Q: What does MVS give for CaSc2FeO6 [R-3]?
A: The total magnetic moment per atom is 0.40 Bohr magnetons per atom.

Task: estimate the SCAN result for AsF$_4$ [No. 1].
Answer: calculated minimum direct energy gap 5.710 eV